ordered CsZnSb<sub>0.5</sub>P<sub>0.5</sub> in P-6m2, #187 (P-6m2 order with 50% unlike pairs) was studied in HSE06 (remark: doubtful: it includes the strain energy of another functional's geometry), where its ΔE relative to the P-6m2 ordered structure (0% unlike pairs) equals -28.80 meV per atom.